Within r2SCAN + T-matrix and Boltzmann transport, a substitutional Ge impurity at the Al site in alpha-Al2O3 (space group R-3c) (charge +1, no free-carrier scattering, 1e20 defects/cm³, averaged over directions) (remark: this method missed its lab check on dopants that give free carriers; the defect's scattering is probably a little low) is found to have a lattice thermal conductivity suppression (1 − κL/κL,0) at room temperature of 13 % and a Δ(1/κ) at room temperature of 3.8 m K/kW.
Within r2SCAN + T-matrix and Boltzmann transport, Fe at an interstitial site in bixbyite In2O3 (space group Ia-3) (charge +2, 4 unpaired electrons, no free-carrier scattering, 1e20 defects/cm³) (remark: this method missed its lab check on dopants that give free carriers; the defect's scattering is probably a little low; leaves out scattering by the defect's spin or reorientation; may not be converged in the phonon mesh; rough, as an atom is too loosely held to be harmonic) is found to have a lattice thermal conductivity suppression (1 − κL/κL,0) at room temperature of 41 % and a Δ(1/κ) at room temperature of 51 m K/kW.
La on Ga's site in ZnInGaO4 (space group R3m) (ordered model, neutral, 1e20 defects/cm³, averaged over directions) was studied in HSE06 (partly with r2SCAN force constants) + T-matrix and Boltzmann transport (remark: the same calculation in r2SCAN missed its lab check; the real, disordered material conducts heat much less well; probably a little high, from the phonon mesh), where its lattice thermal conductivity suppression (1 − κL/κL,0) at room temperature equals 25 % and its Δ(1/κ) at room temperature equals 13 m K/kW.
Within HSE06 (partly with r2SCAN force constants) + T-matrix and Boltzmann transport, O at a substitutional site in cubic diamond (C) (charge -2, no free-carrier scattering, 1e20 defects/cm³) (remark: the same calculation in r2SCAN missed its lab check on dopants that give free carriers; from a small supercell, whose images affect the defect strongly) is found to have a lattice thermal conductivity suppression (1 − κL/κL,0) at room temperature of 72 % and a Δ(1/κ) at room temperature of 0.97 m K/kW.
A substitutional Na impurity at the In site in cubic InP (space group F-43m) (charge -2, no free-carrier scattering, 1e20 defects/cm³) was studied in r2SCAN + T-matrix and Boltzmann transport (remark: this method missed its lab check on dopants that give free carriers; the defect's scattering is probably a little low), where its lattice thermal conductivity suppression (1 − κL/κL,0) at room temperature equals 70 % and its Δ(1/κ) at room temperature equals 36 m K/kW.
A substitutional Hf impurity at the Si site in 4H-SiC (4H polytype, quasi-cubic (k) Si site, neutral, 1e20 defects/cm³, averaged over directions) was studied in r2SCAN + T-matrix and Boltzmann transport (remark: this method missed its lab check), where its lattice thermal conductivity suppression (1 − κL/κL,0) at room temperature equals 69 % and its Δ(1/κ) at room temperature equals 5.1 m K/kW.
O on Ge's site in zinc-blende GeSi (space group F-43m) (ordered model, neutral, O relaxed off the site, like an interstitial beside a vacancy, 1e20 defects/cm³) was studied in r2SCAN + T-matrix and Boltzmann transport (remark: this method missed its lab check; the real, disordered material conducts heat much less well), where its lattice thermal conductivity suppression (1 − κL/κL,0) at room temperature equals 76 % and its Δ(1/κ) at room temperature equals 25 m K/kW.
Within HSE06 (partly with r2SCAN force constants) + T-matrix and Boltzmann transport, interstitial O in wurtzite GaN (space group P63mc) (charge -2, no free-carrier scattering, 1e20 defects/cm³, averaged over directions) (remark: the same calculation in r2SCAN missed its lab check on dopants that give free carriers; the defect's scattering is probably a little low) is found to have a lattice thermal conductivity suppression (1 − κL/κL,0) at room temperature of 57 % and a Δ(1/κ) at room temperature of 5.6 m K/kW.